Computed values

When amorphous silicon-hydrogen (61 at.% Si and 39 at.% H, 1.819 g/cc) is calculated with r2SCAN with HSE06's shift (remark: a learned potential made the glass; this method failed a lab check: refractive index), the RI at 633 nm is 3.150.

We ran r2SCAN with HSE06's shift on amorphous InGaZnOx (In:Ga:Zn = 40:33:27) (remark: a learned potential made the glass) and found that its RI at 633 nm is 2.020.